At the r2SCAN meta-GGA level, Ba<sub>4</sub>PbBi<sub>3</sub>O<sub>12</sub> (space group C2/m, no. 12) shows a calculated density of 7.98 g/cm³, an energy above the lowest-energy combination of other phases of 5 meV per atom, a cohesion energy of 4.57 eV atom⁻¹ and an electronic density of states at the Fermi level N(E<sub>F</sub>) of 0.09 per eV per atom.
According to r2SCAN meta-GGA, Y<sub>6</sub>CoBi<sub>2</sub> (space group Imm2, no. 44) has a calculated density of 6.61 g/cm³, an energy above the lowest-energy combination of other phases of 14 meV per atom, a cohesion energy of 4.33 eV atom⁻¹ and an electronic density of states at the Fermi level N(E<sub>F</sub>) of 0.45 per eV per atom.
According to r2SCAN meta-GGA, Y2Ni2Au (space group Cmmm) has a calculated density of 8.59 g/cm³, an energy above the lowest-energy combination of other phases of 18 meV per atom, a cohesion energy of 4.77 eV atom⁻¹ and an electronic density of states at the Fermi level N(E<sub>F</sub>) of 0.73 per eV per atom.
At the r2SCAN meta-GGA level, CsSbS<sub>2</sub> (space group P2<sub>1</sub>/c, no. 14) shows a calculated density of 3.92 g/cm³, an energy above the lowest-energy combination of other phases of -22 meV per atom and a cohesion energy of 3.16 eV atom⁻¹.
According to r2SCAN+rVV10, BaIn2Al2 (space group I4/mmm) has a calculated density of 5.32 g/cm³, an energy above the lowest-energy combination of other phases of 4 meV per atom, a cohesion energy of 3.40 eV atom⁻¹ and an electronic density of states at the Fermi level N(E<sub>F</sub>) of 0.20 per eV per atom.
At the r2SCAN+U level, CdZn8Fe3(PO4)8 (space group P-1) shows a calculated density of 4.06 g/cm³ and an energy above the lowest-energy combination of other phases of 4 meV per atom.
According to r2SCAN meta-GGA, BaHgO<sub>2</sub> (space group R-3m, no. 166) has a calculated density of 6.44 g/cm³, an energy above the lowest-energy combination of other phases of -173 meV per atom and a cohesion energy of 3.81 eV atom⁻¹.
According to r2SCAN meta-GGA, Co<sub>5</sub>Al<sub>6</sub> (space group P-3m1, no. 164) has a calculated density of 5.64 g/cm³, an energy above the lowest-energy combination of other phases of 65 meV per atom, a cohesion energy of 4.55 eV atom⁻¹ and an electronic density of states at the Fermi level N(E<sub>F</sub>) of 0.46 per eV per atom.
According to r2SCAN meta-GGA, La<sub>3</sub>Pd<sub>4</sub>Si<sub>4</sub> (space group Immm, no. 71) has a calculated density of 7.03 g/cm³, an energy above the lowest-energy combination of other phases of 0 meV per atom, a cohesion energy of 5.25 eV atom⁻¹ and an electronic density of states at the Fermi level N(E<sub>F</sub>) of 0.68 per eV per atom.
At the r2SCAN+rVV10 level, Ac<sub>5</sub>Te<sub>7</sub> (space group C2/m, no. 12) shows a calculated density of 7.00 g/cm³, an energy above the lowest-energy combination of other phases of 47 meV per atom, a cohesion energy of 4.91 eV atom⁻¹ and an electronic density of states at the Fermi level N(E<sub>F</sub>) of 0.16 per eV per atom.
At the r2SCAN+rVV10 level, orthorhombic calcium zirconate shows a calculated density of 4.65 g/cm³, an energy above the lowest-energy combination of other phases of -20 meV per atom and a cohesion energy of 7.00 eV atom⁻¹. As measured, it has a density of 4.621 g/cm³ (perovskite type, X-ray cell volume).
According to r2SCAN+rVV10, Bi<sub>24</sub>TcAs<sub>7</sub>S<sub>48</sub> (space group P1, no. 1) has a calculated density of 5.93 g/cm³, an energy above the lowest-energy combination of other phases of 58 meV per atom and a cohesion energy of 3.31 eV atom⁻¹.
At the r2SCAN meta-GGA level, ferroelectric perovskite cadmium titanate (space group Pna2<sub>1</sub>, no. 33) shows a calculated density of 6.27 g/cm³, an energy above the lowest-energy combination of other phases of 27 meV per atom and a cohesion energy of 5.36 eV atom⁻¹. When CdTiO3 (orthorhombic, Pnma) is measured, the density is 6.5 g/cm³ (298 K).
At the r2SCAN meta-GGA level, ZrMoN<sub>2</sub> (space group R-3m, no. 166) shows a calculated density of 8.10 g/cm³, an energy above the lowest-energy combination of other phases of 220 meV per atom, a cohesion energy of 6.29 eV atom⁻¹ and an electronic density of states at the Fermi level N(E<sub>F</sub>) of 0.50 per eV per atom.
According to r2SCAN meta-GGA, langasite-type STGS has a calculated density of 5.11 g/cm³, an energy above the lowest-energy combination of other phases of -19 meV per atom and a cohesion energy of 6.01 eV atom⁻¹. As measured, Sr3Ga3TaSi2O14 (P321) has a density of 5.12 g/cm³ (langasite type, single crystal, 298 K).
At the r2SCAN meta-GGA level, ZnMoN2 (space group P63mc) shows a calculated density of 7.48 g/cm³, an energy above the lowest-energy combination of other phases of 8 meV per atom and a cohesion energy of 4.59 eV atom⁻¹.
According to r2SCAN+rVV10, Tl4OTe (space group P21/m) has a calculated density of 8.81 g/cm³, an energy above the lowest-energy combination of other phases of 69 meV per atom and a cohesion energy of 2.92 eV atom⁻¹.
According to r2SCAN meta-GGA, Zr<sub>2</sub>PdSb<sub>3</sub> (space group P-4m2, no. 115) has a calculated density of 8.02 g/cm³, an energy above the lowest-energy combination of other phases of 88 meV per atom, a cohesion energy of 4.51 eV atom⁻¹ and an electronic density of states at the Fermi level N(E<sub>F</sub>) of 0.46 per eV per atom.
According to r2SCAN meta-GGA, La2NiO4 (space group I4/mmm) has a calculated density of 7.09 g/cm³, an energy above the lowest-energy combination of other phases of -1 meV per atom and a cohesion energy of 6.38 eV atom⁻¹. Experiment gives La2NiO4 (Fmmm) a density of 7.02 g/cm³ (powder, 298 K, from literature cell parameters, X-ray density).
At the r2SCAN meta-GGA level, Fe<sub>2</sub>Co<sub>3</sub>Si (space group P-3m1, no. 164) shows a calculated density of 7.85 g/cm³, an energy above the lowest-energy combination of other phases of 15 meV per atom, a cohesion energy of 5.03 eV atom⁻¹ and an electronic density of states at the Fermi level N(E<sub>F</sub>) of 0.22 per eV per atom.
At the r2SCAN meta-GGA level, Ag<sub>2</sub>GaAlO<sub>4</sub> (space group P-3m1, no. 164) shows a calculated density of 6.80 g/cm³, an energy above the lowest-energy combination of other phases of 8 meV per atom and a cohesion energy of 4.74 eV atom⁻¹.
At the r2SCAN meta-GGA level, YFeSi<sub>2</sub> (space group Cmcm, no. 63) shows a calculated density of 4.98 g/cm³, an energy above the lowest-energy combination of other phases of 27 meV per atom, a cohesion energy of 5.13 eV atom⁻¹ and an electronic density of states at the Fermi level N(E<sub>F</sub>) of 0.30 per eV per atom.
According to r2SCAN meta-GGA, bismuth oxysulfide (space group Pnnm, no. 58) has a calculated density of 8.87 g/cm³, an energy above the lowest-energy combination of other phases of -29 meV per atom and a cohesion energy of 3.68 eV atom⁻¹.
According to r2SCAN meta-GGA, In<sub>2</sub>Ti<sub>2</sub>O<sub>7</sub> (space group Pnma, no. 62) has a calculated density of 5.90 g/cm³, an energy above the lowest-energy combination of other phases of 71 meV per atom and a cohesion energy of 5.66 eV atom⁻¹.